| Crystal | Symmetry | System | Theory | Remark | Result |
|---|---|---|---|---|---|
| Ru | P63/mmc | under a constant hydrostatic pressure of 8 GPa, in tension along [0001], other stresses relaxed, stress and strain counted from the hydrostatic state | DFT (r2SCAN) | - | minimum eigenvalue of the acoustic tensor at 5% tensile strain 155.8 GPa; minimum eigenvalue of the acoustic tensor at 7.5% tensile strain 130.2 GPa |
| monoclinic HfO2 | P21/c | interstitial Au, net spin 1 μB at charge 0 and 0 μB at charge -1 | DD-r2SCAN | one charge is never the lowest (negative U); the host also self-traps holes; such values missed their lab check | vertical emission energy for radiative capture of a hole by the defect in charge state -1 2.37 eV; vertical photoionization energy for hole emission from charge state 0 5.27 eV |
| theta-TaN | P-6m2, #187 | substitutional Be on the Ta site | RPBE | not checked against measurements | lowest principal elastic dipole moment (positive sign: defect expands the lattice) -6.5 eV; intermediate eigenvalue of the elastic dipole tensor (positive for lattice expansion) -6.5 eV; elastic dipole tensor, max. principal value (> 0 for expansion) -4.0 eV |
| cubic InP | F-43m, #216 | substitutional Ge on the P site, charge-state-specific ground-state geometry | DFT (r2SCAN) | - | trace of the relaxation volume tensor for q = -1, E<sub>F</sub> at the VBM 6.5 Å3; defect relaxation volume in charge state -1 at E<sub>F</sub> = E<sub>CBM</sub> -7.2 Å3; gradient of formation energy against tensile biaxial strain, (001) plane, charge -1, p-type limit (E<sub>F</sub> at VBM) -25 meV/%; formation energy strain slope, uniaxial tension ∥ [110], q = -1, E<sub>F</sub> − E<sub>VBM</sub> = 0 -12 meV/% |
| Sn on Mo's site beside a vacancy of S in free-standing monolayer 2H-MoS2 | - | - | hybrid DFT (HSE06) | such values missed their lab check | (+/0) thermodynamic transition level above the valence band edge 0.29 eV; donor ionization energy (+/0) 1.93 eV; absolute (+1/0) transition level (vacuum level = 0) -6.09 eV; acceptor ionization energy (0/−) 1.18 eV; (0/−) thermodynamic transition level below the conduction band edge 1.04 eV; absolute (0/-1) transition level (vacuum level = 0) -5.19 eV |
| the aqueous cleavage of the Si-N bond of Si(OH)2-NH in the ring Si(OH)2NH(SiH2NH)3 (a cluster model of silicon nitride) by acid hydrolysis with H3O⁺ | - | 3 further explicit waters, etchant at 1 mol/L, associative path | PBE0-D3(BJ)/SMD//B3LYP-D4 | this method missed its lab check; the change with temperature is unreliable; ωB97M-V's Si-N barriers are far below those from measured etch rates | log10 k (Eyring, per bond, k in s⁻¹, 80 °C, 1 M etchant) 4.7; log10 k (Eyring, per bond, k in s⁻¹, 160 °C, 1 M etchant) 4.2 |
| aqueous conversion of [TiO(C3H4O4)(H2O)4]²⁺ (distorted octahedral, singlet, ligand bound by 1 carboxyl O, protonated at carboxyl O ×2) to [Ti(C3H3O4)(OH)(H2O)3]²⁺ (octahedral, singlet, ligand bound by 2 carboxyl O, protonated at carboxyl O) | - | balanced by liquid water; ligand, in any protonation state: malonate | r2SCAN-D4/SMD//B3LYP-D4 with no outer waters | not checked against measurements | ΔG° at 25 °C -1.8 kJ mol⁻¹ |
| an extra La atom in organosilicate glass (SiCOH) with one methyl group to three Si | - | charge 0, mean over cells' lowest sites | DD-PBE0 on r2SCAN geometries | not checked against measurements; the glass is a bond-switching model | solution energy referenced to the isolated La atom -2.77 eV |
| the reaction SiH3Cl* → SiH3* + Cl* on Mo(111) | - | - | RPBE//rev-vdW-DF2 | it probably has a faster way to split | energy barrier for the surface reaction from the adsorbed initial state 0.09 eV; TS energy vs. gas-phase reactant -1.06 eV |
| one molybdenum atom incorporated on the titanium sublattice of C54-type TiSi<sub>2</sub> at 1.8 Å below the silicon-terminated (111) face | - | indexed with a < b < c | BEEF-vdW on rescaled rev-vdW-DF2 geometries | the same calculation in rev-vdW-DF2 missed its lab check on pure metals; the clean surface is partly reconstructed | formation energy of substitutional Mo on the Ti site (referenced to the elemental solids) 0.66 eV; E<sub>segr</sub> from a like site at 4.7 Å depth to this site (negative if exothermic) 0.36 eV |
| amorphous SiO<sub>2</sub> with 1.4 × 10¹⁴ free OH groups/cm² | - | etch step (*O)3SiF + HF(g) + HF(g) → (*O)2SiF2 + *OH + HF(g) (HF breaking the Si-O back bond, with a second HF as the proton's relay), central Si with r(Si–F) = 1.58 Å and r(Si–O) = 1.62, 1.64, 1.66 Å before reaction, scissile bond 1.66 Å, A<sub>cell</sub> = 1.45 nm² | HSE06-D3(BJ)//r2SCAN+rVV10 with a ωB97M-V cluster correction | not checked against measurements; one patch of a glass that a learned potential made; one site of one small amorphous model; the surface is metastable, as it has a lower form | ΣE(isolated products) − ΣE(isolated reactants) -1.88 eV; relative energy of the adsorbed product state (separated reactants = 0) -2.16 eV; energy required to desorb the volatile reaction product 0.28 eV |
| Si(111):H (1 H per top Si) | - | etch step (*Si)SiH(OH)2 + HCl(g) → *SiH + SiHCl(OH)2(g) (HCl breaking the last Si-Si back bond), simulation box with 1.15 nm² in-plane area | HSE06-D3(BJ)//r2SCAN+rVV10 | its k-points omit Γ, so the gap may be too wide | E<sub>LUMO</sub> − E<sub>vac</sub> of the slab (after the step, any gaseous product desorbed) -3.43 eV |
| zinc-blende SiGe | - | interstitial Ge, an ordered alloy, charge +1, spin 1/2, about Cs symmetry, nucleus: Ge with 4 Si at 2.40 to 2.43 Å, 3.18 Å from the atom with the most spin, mean of 2 alike | hybrid DFT (HSE06) | this charge is never the stable one; the isotropic part lacks core polarization | ⁷³Ge hyperfine principal value A<sub>1</sub> (ordered by increasing magnitude) -13.5 MHz; intermediate-magnitude principal value of the ⁷³Ge hyperfine tensor -13.8 MHz; ⁷³Ge principal hyperfine coupling constant (largest in magnitude) -15.5 MHz |
| the reaction SiFCH3* → CH3* + SiF* on Ni-terminated δ-Ni2Si(100) (axes b < a < c) | - | - | rev-vdW-DF2 | not checked against measurements | ΔE<sub>r</sub> (each adsorbed species calculated separately) 0.25 eV |
| a shorted capacitor of wurtzite AlN (0001) between N-ended NbN(111) electrodes | - | 8 cation planes thick, rock-salt NbN strained to fit the film, abrupt single-domain model | LDA on r2SCAN+rVV10 geometries | the same calculation in HSE06 missed its lab check; an electrode reconstructed | φ<sub>Bn</sub> at the interface where P points from the electrode into the film 3.75 eV; electron barrier Φ<sub>e</sub> at the interface with positive bound polarization charge 2.92 eV; E<sub>F</sub> − E<sub>V</sub> at the interface that the polarisation points away from 0.54 eV; φ<sub>Bp</sub> at the interface where P points from the film into the electrode 1.37 eV |
| Co3Zr surface alloy on Co(0001), confined to the top layer | - | - | RPBE | the added element's arrangement is assumed | ε<sub>d</sub> − E<sub>F</sub> of surface-layer Zr 0.72 eV |
| underdense amorphous InGaZnO<sub>4</sub> of density 5.24 g/cm³ | - | In atom (neighbours O at 2.11, 2.11, 2.17, 2.19 and 2.34 Å; H at 2.38 Å; nearest metal Ga at 2.84 Å; 2.38 Å from the defect) at interstitial H (charge 0; as H on metal; nearest metals Zn at 1.8 Å, In at 2.4 Å, Zn at 2.6 Å, In at 2.7 Å and Zn at 2.8 Å) | HSE06 on r2SCAN geometries | a learned potential made the glass; the structure isn't a minimum in HSE06; this method's Ga and In couplings were 30 to 70% too small in two measured radicals; the isotropic part lacks core polarization; this form is never the stable one in HSE06 | a<sub>iso</sub>(¹¹⁵In) -45.4 MHz; ¹¹⁵In HFCC (smallest-magnitude principal component) -27.9 MHz; ¹¹⁵In hyperfine coupling tensor principal component (intermediate in magnitude) -53.7 MHz; principal value of A(¹¹⁵In) with the largest magnitude -54.7 MHz |
| 5-layer stack of WSe2 in AbA CaC BcB AbA BaB stacking | - | stacking order: bottom → top, anions: uppercase | optB86b-vdW | not checked against measurements | electrostatic potential offset of layer 2 relative to layer 1 (averaged over each layer's atoms, layers labelled from the bottom) 58.6 mV; electrostatic potential offset of layer 3 relative to layer 2 (averaged over each layer's atoms, layers labelled from the bottom) 50.9 mV; electrostatic potential offset of layer 4 relative to layer 3 (averaged over each layer's atoms, layers labelled from the bottom) 50.0 mV; electrostatic potential offset of layer 5 relative to layer 4 (averaged over each layer's atoms, layers labelled from the bottom) -8.3 mV |
| gaseous Zr(MeCp)(OMe) | - | name: methoxo(methylcyclopentadienyl)zirconium | ωB97M-V//ωB97X-D3(BJ) | not checked against measurements; a ground state's spin is unsure | AEA 0.42 eV; negative-ion vertical detachment energy 0.41 eV |
| neutral loss of NO on electron ionization of gaseous Co(CO)<sub>2</sub>(NO)(NH<sub>3</sub>) (products: Co(CO)<sub>2</sub>(NH<sub>3</sub>)⁺ + NO + 2 e⁻) | - | - | ωB97M-V//ωB97X-D3(BJ) | not checked against measurements; spin-contaminated | minimum energy thermochemically required for the reaction at 0 K 7.37 eV |
| dissociative electron capture by Mg(SiH<sub>3</sub>)<sub>2</sub> in the gas phase giving Mg(SiH<sub>3</sub>) + SiH<sub>3</sub>⁻ | - | - | B2GP-PLYP-D3(BJ)//ωB97X-D3(BJ) | not checked against measurements | minimum energy thermochemically required for the reaction at 0 K 1.19 eV |
| elementary step CH<sub>3</sub>N(CH<sub>2</sub>)CH<sub>2</sub>CN(CH<sub>3</sub>)CH<sub>3</sub>* + O* → CH<sub>3</sub>N(CH)CH<sub>2</sub>CN(CH<sub>3</sub>)CH<sub>3</sub>* + OH* on Ni(111) | - | - | optB88-vdW//rev-vdW-DF2 | not checked against measurements | ΔE<sub>r</sub> (each adsorbed species calculated separately) 0.34 eV |
| Ru(CH3C(O)CC(CH3)O)(acac) adsorbed on Al-terminated RuAl(100) | - | acac: acetylacetonate | rev-vdW-DF2 | - | length of the longest Ru-C bond within the adsorbed species 2.35 Å; adsorbate Ru–O bond length 2.37 Å |
| rutile TiO2 with 4 Hf for Ti in 8 formula units | - | one quasi-random cell, stress-free, space group Cm, the ideal rutile cell's axes a ≤ b | r2SCAN+rVV10 | this method missed its lab check; the cell is polar, so this may be a frozen ferroelectric's response; undoped rutile TiO2 comes out much too soft | a-axis soft-mode frequency 180 cm^-1; frequency of the soft mode polarized along b 180 cm^-1; frequency of the c-polarised soft phonon 82 cm^-1; relative weight of the soft mode in the phonon part of the permittivity (E ∥ a) 0.46; proportion of the ionic dielectric response along b arising from the soft phonon 0.46; proportion of the ionic dielectric response along c arising from the soft phonon 0.44 |